First-principles data

formula & space group & case & theory & remark & Arrhenius activation energy of the a-axis net-transport diffusion coefficient (not the tracer one) of Ti at 300 °C [eV] & log10 D_Ti (cm²/s) at 100 °C, ∥ a, net transport, not tracer & log10 D_Ti (cm²/s) at 300 °C, ∥ a, net transport, not tracer & log10 D_Ti (cm²/s) at 400 °C, ∥ a, net transport, not tracer & a-axis diffusion prefactor D_0 for net transport of titanium, not tracer [cm²/s] & activation volume ΔV* of the net-transport diffusion coefficient of Ti along a (not the tracer coefficient) [atomic volumes] \\
\hline
TiSi2 & Cmcm & 0.2 at.% excess Si & r²SCAN + transition-state theory with r²SCAN vibrations & this method missed its lab check on diffusion in compounds; leaves out a mechanism that could be faster; a lower path may exist & 3.75 & -51.2 & -33.6 & -28.7 & 0.3 & 1.24 \\
orthorhombic Al₂Ti & #65 & stoichiometric, a < b & r²SCAN + transition-state theory with r²SCAN vibrations & this method missed its lab check on diffusion in compounds; uses lower magnetic states in which it wasn't relaxed; a lower path may exist & 3.81 & -52.1 & -34.2 & -29.2 & 0.2 & 1.14 \\